Simulation summary

crystal & case & method & remark & core-level S 2p3/2 binding-energy shift (relative to S bonded to H and C in gaseous BuSH, after adding the adsorbate-free surface's work function) [eV] \\
\hline
pristine Ru(0001) & S atom (in C4H9S; bonded to C, and to 3 Ru of the surface) of reacted BuSH (split into C4H9S (on Ru) and H (on Ru)), adsorbate coverage of 0.99 per nm² & PBEsol ΔSCF on r2SCAN+rVV10 geometries & not checked against measurements; other products may be lower & -1.03 \\